Computed values

## ordered In0.25Ga0.75S (space group #156), As substitutional on S (site 2 of 4), 1 in 16
vdW-DF-cx results
remark: doubtful
total spin magnetic moment of the cell: 0.357 Bohr magnetons
highest spin moment of any atom: 0.104 Bohr magnetons

## WSSe (space group P-3m1), sheet, 1 layer
PBE+D3(BJ) results
remark: doubtful
E_vac − E_VBM: 5.76 eV

## CdZnSSe (space group R3m)
Stillinger-Weber (force field) results
mean atomic volume: 23.6 Å3/atom

## Al6CuIrMo (space group #8), Au substitutional on Cu, 1 in 4
r2SCAN results
electronic density of states near the Fermi level (within about 0.4 eV): 0.425 states/eV per atom

## C2Zr3 (space group #167), N substitutional on C, 25% N
vdW-DF-cx results
electronic density of states near the Fermi level (within about 0.4 eV): 0.633 states/eV per atom

## ordered Ta0.5Nb0.5N (space group #51), neutral Nb vacancy defect, 32-atom cell, from the pure elements
PBEsol results
defect formation energy: 1.94 eV

## ordered Ge1.5SnSi0.5N4 (space group #6)
PBE results
remark: doubtful
directionally averaged hole effective mass (harmonic mean): 5.765 m0

## FSi2Y3 (space group #115), neutral F vacancy defect, 24-atom cell, from the pure elements
PBEsol results
defect formation energy: 4.75 eV

## ordered Sn0.4Si0.6 (space group #12), Sb substitutional on Sn (next to 1 Si and 3 Sn), 1 in 12
PET-MAD-S 1.6 (machine-learned potential) results
energy of substitution: 0.07 eV

## scandium mononitride, thin film exposing the (001) face, about 14 Å thick, with Al for the outermost Sc
PBEsol results
remark: doubtful: the gap is so narrow that the bands may be crossed or inverted
calculated direct band gap: 0.133 eV

## ordered Al0.25Ga0.75P (space group #215)
GLLB-SC results
calculated band gap Eg: 2.63 eV

## SrCaTi2O6 (space group Fm-3m)
MACE-MPA-0+D3(BJ) (machine-learned potential) results
remark: doubtful: the cell and its end members may not have kept one structure
ΔE_mix vs. Pm-3m SrTiO3 and Pm-3m CaTiO3: 1.370 meV atom⁻¹